Simulation summary

PET-OMAD-S (machine-learned potential) run on In4GaP4As (Imm2), (100) surface, 8.2 Å thick finished: E_surf = 0.7 J m-2
HSE06 run on ZrCoBC, (100) surface slab, film thickness ~10 Å, plane indexed on the ordered lattice, Pt replacing the outermost Co atoms finished: work function = 4.5 eV
MACE-MPA-0 (machine-learned potential) run on Rb2VSe5 (C2) (remark: not the ground state) finished: V/N = 34 Å³/atom
HSE06 run on Hf3Ge2 (P4/mbm), Sb-on-Hf substitution (SbHf) (4-fold site), on 1 of 18 sublattice sites (remark: doubtful: it includes the strain energy of another functional's geometry) finished: substitution energy E_sub = 2.5 eV